With rev-vdW-DF2, we obtain for SiHCl3 adsorbed on Co/Si-terminated CoSi(100) (remark: this method missed its lab check; a pose with a barely broken bond is lower; some starts fell apart, so it may be short-lived) an adsorption energy (negative values indicate binding) of -1.20 eV and a formation energy (gas-phase references: HCl, SiH₄, H₂) of -3.61 eV. Calculations on the gas-phase dissociative electron attachment e⁻ + MoCl4(NCMe)2 → MoCl3(NCMe)2 + Cl⁻ (NCMe: acetonitrile) with r2SCAN-D4//ωB97X-D3(BJ) (remark: not checked against measurements) yield a thermodynamic energy threshold E_thr at 0 K of -0.49 eV. With DFT-PBEsol, we obtain for interstitial As diffusion in α-Al₂O₃ (space group R-3c) (path: the lowest for long-range travel, charge -1) (remark: not checked against measurements) a lowest eigenvalue of the saddle-point elastic dipole tensor relative to the orientation-averaged ground state (positive for lattice expansion) of 1.0 eV, an intermediate principal value of the saddle-point elastic dipole tensor relative to the orientation-averaged ground state (positive = expansive) of 3.9 eV and a largest principal value of the saddle-point elastic dipole tensor relative to the orientationally averaged ground-state dipole tensor (positive for lattice expansion) of 21.8 eV. Calculations on the F-H pair (F on Cu's site and interstitial H) in Cu (space group Fm-3m) (108-site supercell, 2.09 Å apart, sharing no host neighbours, H beside 3 Cu) with DFT-r2SCAN yield a relaxation volume change ΔV_rel on pairing of 1.6 Å³, a maximum host-atom displacement of 0.12 angstrom, a Bader charge on F of -0.75 e, a minimum F-Cu distance of 2.11 angstrom, an offset Δr(F) from the lattice site of 0.70 angstrom and a Bader charge on H of -0.19 e. With r2SCAN+rVV10, we obtain for the etch step (*Si)3SiH + H2O(g) → (*Si)3Si(OH) + H2(g) (H2O replacing H) on Si(111) with one H on each top Si atom (1.15 nm² supercell) a zero-point correction to the activation barrier from the adsorbed state of -0.08 eV, a ZPVE correction to the saddle-point energy relative to isolated reactants of -0.05 eV, a zero-point energy contribution to the adsorption energy prior to reaction of 0.03 eV and a ZPE(separated products) − ZPE(separated reactants) of -0.14 eV. Calculations on an inhibitor layer of butyltrihydroxysilane (bound by Si(nBu)(OH)3 + H* → SiC4H11O2* + H2O) on amorphous SiO₂ with 4.1×10¹⁴ OH/cm² (surface cell area 1.45 nm²) with r2SCAN+rVV10 (remark: this method missed its lab check on layers' densities and losses; one patch of a glass that a learned potential made; the slab has a lower form) yield a full-layer coverage, until sites run out or further molecules gain over 0.5 eV less than the first of 2.8 molecules per nm². With DFT-r2SCAN, we obtain for a Ga atom (bonded to 4 O; 3.92 Å from the defect) at an O vacancy (charge +2; the missing O was bonded to 3 In; nearest metals In at 2.3 Å, In at 2.5 Å, In at 3.0 Å, In at 3.2 Å and In at 3.5 Å) in amorphous oxide with a metal composition of In:Ga:Zn = 10:1:1 (remark: such values missed their lab check; a learned potential made the glass; the sign means little, as η is near 1) a nuclear quadrupole coupling constant C_Q of ⁷¹Ga of 11.3 MHz and a η_Q of 1. With r2SCAN on rescaled PBEsol geometries, we obtain for a substrate-free layer, 0.69 nm thick, parallel to the (110) plane of Pt (space group Fm-3m) (number of atomic layers: 5, T: 300 K, transport axis: [1-10]) (remark: not checked against measurements) a width-normalized ballistic conductance at ΔE_F = -0.2 eV of 15.8 G₀/nm, a width-normalized ballistic conductance at ΔE_F = -0.1 eV of 16.9 G₀/nm, a width-normalized ballistic conductance at ΔE_F = +0.1 eV of 15.7 G₀/nm and a width-normalized ballistic conductance at ΔE_F = +0.2 eV of 14.9 G₀/nm. Calculations on the gas-phase ion-pair formation e⁻ + BH2(NMe3) → BH(NMe3)⁺ + H⁻ + e⁻ with B2GP-PLYP-D3(BJ)//ωB97X-D3(BJ) (remark: not checked against measurements) yield a thermodynamic energy threshold E_thr at 0 K of 9.12 eV. Calculations on TiCl4 adsorbed on a full inhibitor layer of butanethiol (bound by BuSH → C4H9S* + ½ H2; 5.7 per nm²) on bare Ru(0001) (1.57 nm² cell) with rev-vdW-DF2//r2SCAN+rVV10 (remark: not checked against measurements) yield a molecular adsorption energy, E(surface + molecule) − E(surface) − E(molecule) of -0.59 eV. With DFT-r2SCAN, we obtain for an O atom (bonded to 2 In and 2 Zn at 1.91 to 2.33 Å) in glassy InGaZnO₄ (quenched sample no. 5, free of defects) (remark: such values missed their lab check; a learned potential made the glass) a ¹⁷O quadrupolar coupling constant C_Q of -2.85 MHz and a η_Q of 0.78. Calculations on the In(OH)₂(H₂O)-PH₂ + Cl₂ reaction in water (In–P bond oxidation, cluster model of InP) (extra explicit H2O: 3, etchant: 1 mol/L, reaction type: multistep oxidation) with r2SCAN-D4/SMD//B3LYP-D4 (remark: this method missed its lab check; the change with temperature is unreliable; rough, as its top isn't a saddle; the metal has fewer neighbors than in many solids, so may react far more easily than its film; the metal may hold too few waters; ωB97M-V's barriers on metals are below measured ones) yield a decadic logarithm of the Eyring–Polanyi rate per bond in s⁻¹ at 80 °C with etchant at 1 mol dm⁻³ of 9.6. Calculations on a free pair of neutral iodine and rhenium atoms (lowest state found, referenced to the free atoms) with scalar-relativistic r2SCAN (remark: not checked against measurements) yield an E_int at R = 0.4 Å of 8527.8 eV, an E_int at R = 0.45 Å of 5911.3 eV, an E_int at R = 0.5 Å of 4238.0 eV, an E_int at R = 0.6 Å of 2337.8 eV, an E_int at R = 0.7 Å of 1344.9 eV and an E_int at R = 0.8 Å of 798.2 eV. Calculations on the gas-phase ligand exchange MoO2Br2 + Si2H6 → MoH(O)2Br + SiH3SiH2Br with CCSD(T)//ωB97X-D3(BJ) (remark: not checked against measurements; its basis overbinds saddles with such heavy atoms, so the barrier is probably too low) yield an enthalpy of the singlet transition state relative to the separated reactants at 298 K of 108.0 kJ mol⁻¹. With HSE06 on r2SCAN geometries, we obtain for an H atom (of a hydroxyl; nearest O at 0.981 and 2.01 Å; its O has In at 2.17 Å (which has 6 O), In at 2.19 Å (5 O)) at interstitial H (charge -1; as a hydroxyl; nearest metals In at 2.6 Å, In at 2.7 Å, In at 3.0 Å, In at 3.0 Å and In at 3.1 Å) in amorphous oxide with a metal composition of In:Ga:Zn = 3:1:2 (remark: such values missed their lab check, which had only other elements; a learned potential made the glass; the structure isn't a minimum in HSE06; it may ionize in a larger cell; metals trap two of the electrons, and in HSE06 such forms are almost never as stable as charge +1; includes a lasting rearrangement of the glass) a ²H quadrupole coupling C_Q (eQV_zz/h) of 0.251 MHz and a η_Q of 0.03. With LAK, we obtain for F_O in the TiN(001)/m-HfO₂(010)/TiN(001) stack with 7.5 excess O per nm² (1.6 angstrom from the electrode's outer atomic plane at interface no. 1, bonding partners 1 Hf and 1 Ti, 9.4×10¹³ per square centimetre) (remark: one site in one model) a number of electrons donated to the metal gate by the defect, Bader partitioning of 0.35 and a charge state of the F atom by Bader charge partitioning of -0.78 e.